Computed values

Calculations on monoclinic NbNi₆Zn₅ (P2/m) with r²SCAN yield a calculated electronic band gap of 0.0 eV.
With HSE, we obtain for orthorhombic RbPO₂F₂ (Pnma) a calculated electronic band gap of 7.3 eV.